Computed values

[optB88-vdW] CsSnI2Cl [P4/mmm, no. 123] (remark: doubtful: the cell and its end members may not have kept one structure): E_mix (ref. CsSnI3 and CsSnCl3, both Pm-3m) = 5.722 meV/atom